Calculated properties

Formula  Space group  Case  Method  Remark  Result
NbAu₂  P6/mmm, No. 191  Pt dopant on an Au site (Pt_{Au}), x_Pt = 3.12%  r²SCAN  doubtful: the cells may differ in a second way, such as a distortion that only some of them made, so their differences needn't come from the stated change  D(E) averaged from about 0.4 eV below to about 0.4 eV above EF 0.338 states/eV per atom
PtAu₃  I4/mmm, No. 139  (100) surface plane, slab thickness = 6.2 Å  LDA  -  work function Φ 5.70 eV
Mg₄La₄BiSb₃O₂  Amm2, No. 38  -  TM  -  D(E) averaged from about 0.4 eV below to about 0.4 eV above EF 0.455 states/eV per atom
Sc₆Sb₅Se  C2/m, No. 12  (010) surface plane, slab thickness = 12.2 Å  r2SCAN+D3(BJ)-ATM  -  work function Φ 4.21 eV
Ru2CoCu2Al5  P4mm  Fe substituting for Co, 1 in 4  r²SCAN  doubtful  D(E) averaged from about 0.4 eV below to about 0.4 eV above EF 0.392 states/eV per atom; electron spin polarization in an energy window around EF 3.87 %; total magnetization of the cell 0.217 μ_B; largest atomic spin magnetic moment 1.162 μ_B
Ti₂VSi₂  P4/mbm, No. 127  (100) surface plane, slab thickness = 6.4 Å  PBEsol  -  work function Φ 4.09 eV
Cs₂Ga₃  I4/mmm, No. 139  (101) surface plane, slab thickness = 17.3 Å  HSE06  -  work function Φ 1.54 eV
ZrTiAg  P4/nmm, No. 129  (001) surface plane, slab thickness = 9.3 Å  HSE06  -  D(E) averaged from about 0.2 eV below to about 0.2 eV above EF 0.926 states/eV per atom
Mg₂CoSn  P6₃/mmc, No. 194  -  SevenNet-0 (machine-learned potential)  without LO-TO splitting  ω_max(Γ) 287 cm^-1
Ca5LaN4  C2/m  (100) surface, 7.6 Å film  r2SCAN+SOC  -  D(E) averaged from about 0.2 eV below to about 0.2 eV above EF 0.488 states/eV per atom
BaLaCuSe₃  Pnma, No. 62  Sr dopant on a La site (Sr_{La}), 1 of 8 replaced  GAM  doubtful: it includes the strain energy of another functional's geometry  substitution energy 1.50 eV
BaAuAl2Ge  I4mm  Sb substituting for Ge, 1 in 5  optB88-vdW  doubtful: it includes the strain energy of another functional's geometry  substitution energy -0.07 eV